First-principles data

According to DFT-PBEsol, Ag at the Σ5 (210)[001] symmetric tilt grain boundary in bcc Mo (1.13 solute atoms per nm²) (remark: the same calculation in r2SCAN missed its lab check) has a segregation energy from its most stable site in bulk Mo (negative if bound) (most stable site) of -1.08 eV.